First-principles data

formula	system	method	remark	solution energy (taking up hexagonal La2O3 and HF and giving off monoclinic ZrO2 and H2O) [eV per La]	change on doping in the vacuum-level step (face near the dopants minus far face) [eV]
free-standing (100) slab of polar orthorhombic (Pca21) ZrO₂ with 6 cation layers	P ∥ c, bare 1×2 slab cell, 1 La-for-Zr and 1 F-for-O substitutions per 51 Å², dopants in the top cation layer	LDA on r2SCAN+rVV10 geometries	not checked against measurements; the doped film is only metastable	-2.524	-0.75